DFT results

## trigonal ZrW<sub>2</sub>CrMo<sub>2</sub>N<sub>6</sub> (space group P312)
MACE-MPA-0 (machine-learned potential) results
incompressibility: 321 GPa

## (11-20) rhombohedral BaTiH<sub>4</sub> surface (space group R-3m), 3.4-Å-thick slab
PBEsol+DMFT results
maximum long-time d-shell magnetic moment in the paramagnetic phase: 1.323 μ_B
maximum short-time (τ = 0) d-shell moment: 1.939 μ_B
m*/m<sub>band</sub>: 2.692

## Sn<sub>3</sub>Se<sub>2</sub>S<sub>4</sub>, isolated sheet
DFT (r2SCAN) results
ionization potential (IP): 6.81 eV

## orthorhombic IrWO<sub>5</sub> (space group Amm2), Cl at the O position (next to 2 Ir and 1 W), on 1 of 20 sublattice sites
r2SCAN-L results
density of electronic states g(E) within roughly 0.4 eV on either side of the Fermi level: 0.340 states/eV per atom

## ScIr2Ga4 (space group R-3m), Zn substituting for Ga (10-fold site), 1 in 16
DFT (r2SCAN) results
density of electronic states g(E) within roughly 0.4 eV on either side of the Fermi level: 0.430 states/eV per atom

## (110) orthorhombic Nb<sub>2</sub>W<sub>2</sub>Mo surface (space group Fmm2), 7.8-Å-thick slab
DFT (r2SCAN) results
surface energy σ: 3.20 J m⁻²

## rhombohedral WSiC<sub>2</sub> (space group R3m), Sb at the W position (site 2 of 4), doped with 6.25% antimony
BEEF-vdW results
density of electronic states g(E) within roughly 0.4 eV on either side of the Fermi level: 0.340 states/eV per atom

## monoclinic Cd<sub>2</sub>MgZn<sub>3</sub>O<sub>6</sub> (space group Cm)
CAM-B3LYP results
remark: doubtful: it includes the strain energy of another functional's geometry
mixing enthalpy with respect to P21 CdZn<sub>2</sub>O<sub>3</sub> and P21 CdMg<sub>2</sub>O<sub>3</sub>: -0.212 meV atom⁻¹

## (110) tetragonal HfTi<sub>2</sub>C<sub>2</sub>N surface (space group I4mm), 8.8-Å-thick slab
DFT (r2SCAN) results
surface energy σ: 1.49 J m⁻²

## cubic HfAu<sub>2</sub>Zn (space group Fm-3m)
DFT (LDA) results
theoretical band gap: 0.00 eV

## trigonal Ac<sub>2</sub>NOCl (space group P3m1), I at the Cl position, on 1 of 9 sublattice sites
hybrid DFT (HSE06) results
ΔE<sub>sub</sub>: 1.39 eV

## orthorhombic In<sub>3</sub>GaAl<sub>3</sub>As<sub>7</sub> (space group Imm2), neutral As-site vacancy (site 6 of 7), 28 atoms per supercell, pure elements as reference
hybrid DFT (HSE06) results
remark: doubtful: it includes the strain energy of another functional's geometry
defect formation energy: 3.28 eV

## (100) tetragonal CaRuNiSi<sub>2</sub> surface (space group I-4m2), 5.9-Å-thick slab
BLYP results
theoretical band gap: 0.00 eV

## ScNb2Al (space group P4/mmm), Ti substituting for Sc, 1 in 8
PET-OMAD-S (machine-learned potential) results
ΔE<sub>sub</sub>: -0.19 eV

## monoclinic Cd<sub>3</sub>Zn<sub>4</sub>O<sub>7</sub> (space group Cm), Y at the Zn position (site 4 of 4), on 1 of 8 sublattice sites
hybrid DFT (HSE06) results
theoretical largest eigenvalue gap in the neighborhood of the Fermi level: 1.453 eV
theoretical occupied-unoccupied gap: 0.000 eV

## Ca2Pt3Sn (space group R-3m), Ni substituting for Pt, 1 in 12
hybrid DFT (HSE06) results
ΔE<sub>sub</sub>: 1.27 eV